## Cu<sub>2</sub>SiTe<sub>3</sub> (space group Pnma, no. 62), (102) face
r2SCAN meta-GGA results
surface energy: 0.30 J/m²

## Zn<sub>2</sub>SnAs<sub>2</sub>Se (space group I-4m2, no. 119), temperature: 300
Boltzmann equation in the hybrid HSE06 results
mean lattice thermal conductivity at 300 K by the Boltzmann equation in HSE06: 13.96 W/(m K)
lattice thermal conductivity in its worst direction at 300 K by the Boltzmann equation in HSE06: 10.16 W/(m K)
ratio of the best direction's lattice thermal conductivity to the worst's at 300 K by the Boltzmann equation in HSE06: 1.56
mean width of the phonons, as a share of their frequency, at 300 K by the Boltzmann equation in HSE06: 1.01 %
share of the lattice thermal conductivity that is tunnelling between modes at 300 K by the Boltzmann equation in HSE06: 0.73 %

## B-type Tm<sub>2</sub>O<sub>3</sub>
r2SCAN meta-GGA results
lattice thermal conductivity in its best direction at 300 K by the Boltzmann equation in r2SCAN: 5.93 W/(m K)

## GdFeNi<sub>2</sub> intermetallic (space group P6<sub>3</sub>/mmc, no. 194)
r2SCAN meta-GGA results
net moment: 0.99 μB per atom

## potassium hafnium oxide K<sub>2</sub>HfO<sub>3</sub> (space group Cmcm, no. 63), (110) face
r2SCAN meta-GGA results
surface energy: 0.42 J/m²

## BaGe<sub>2</sub>O<sub>5</sub> (space group Cmce, no. 64)
HSE06 hybrid DFT results
energy of formation: -2.09 eV per atom

## Mn4FeGe3 (space group P-31m)
r2SCAN+DMFT at 600 K with a fixed double counting results
resistivity's change with a tenth of the assumed scattering rate: 2 %
paramagnet's power factor at 600 K by DMFT: 0.0 μW/(cm K²)
paramagnet's electronic thermal conductivity at 600 K by DMFT: 7.1 W/(m K)

## Tl2TiSi3O9 (space group P63/m)
r2SCAN meta-GGA results
volume: 13.6 Å³ per atom